Simulation summary

We ran rev-vdW-DF2 on the reaction cyclo[CH(O)CHCHCHCH]* → (Cp)* + O* on Ru(10-11) and found that its r(O···C) of the scissile bond in the transition structure is 1.96 angstrom, its absolute value of the transition-state imaginary frequency, frozen slab is 372 cm⁻¹, its net Bader charge of the adsorbate at the transition state is -1.07 e and its ZPE correction to E_a,fwd is -0.09 eV.